Compound & Space group & System & Theory & Theoretical VBM–CBM gap [eV] & experiment \\
\hline
Na$_3$WO$_3$F$_3$ & R3 & +2.4% axial strain in the [0001] direction & AM05 & 4.41 & - \\
Na2AuH5 & I4mm & - & DFT-PBEsol & 0.80 & - \\
Ge$_6$SiC & R3m & +0.5% axial strain in the [0001] direction & DFT-HSE06 & 0.00 & - \\
Zn$_7$S$_2$Se$_2$Te$_3$ & R3m & - & DFT-HSE06 & 1.27 & - \\
In4AlPAs4 & R3m & -1% uniaxial strain along [11-20] & PBEsol0 & 1.55 & - \\
Ga$_2$Al$_2$In$_3$P$_7$ & Imm2 & - & DD-r2SCANH & 2.41 & - \\
Ta$_2$Ge & I4/mcm & - & DFT (LDA) & 0.00 & Ta2Ge (phase not stated): band gap 0 eV (a metal, no gap) \\
ordered Mg$_{0.2}$Zn$_{0.8}$S$_{0.2}$Se$_{0.8}$ & I$\bar{4}$m2 & - & DFT-PBEsol & 1.56 & - \\
Li$_2$Pd$_3$O$_4$ & Immm & - & DFT-HSE06 & 1.85 & - \\
Y$_2$PdNiAl$_4$ & Amm2 & - & DFT-PBEsol & 0.00 & - \\
CaWO4 & I41/a & - & HSEsol & 5.66 & - \\
SrNiBr$_6$ & R$\bar{3}$m & - & rSCAN & 0.00 & - \\
PbZn$_3$Se$_2$Te$_2$ & R3m & - & DFT-HSE06 & 1.21 & - \\
KZnP & P6$_3$/mmc & - & r2SCANh & 1.86 & - \\
MgNiAl$_2$ & Cmcm & - & N12 & 0.00 & - \\
Pt$_6$AuBi & Fm$\bar{3}$m & - & SCAN+rVV10 & 0.00 & - \\
rhombohedral Sb$_2$Te$_3$ & R$\bar{3}$m & +1.2% [11$\bar{2}$0]/[0001] shear strain & HSEsol & 0.38 & unstrained Sb2Te3 (R-3m): band gap 0.3 eV (300 K) \\
Sb4Se4TeS & P2/m & -1% biaxial strain in the (001) plane & DFT-r2SCAN & 0.28 & - \\
Cs₃Rb₂LiSb₂ & R-3m & - & GW (G0W0@PBEsol) & 1.53 & - \\
Cs$_2$N$_3$I & P4/mbm & lattice parameters set to Rb$_2$N$_3$I values & DFT-HSE06 & 5.18 & - \\
Sn$_2$PtSe$_6$ & P$\bar{3}$m1 & - & DFT-r2SCAN & 0.20 & - \\
NbRh3In2 & P4/mmm & - & WC & 0.00 & - \\
SnGePb & P3m1 & - & DFT-PBEsol & 0.00 & - \\
Cs$_2$PdSe$_2$ & Immm & lattice parameters set to Cs$_2$PdS$_2$ values & DD-r2SCANH & 2.05 & - \\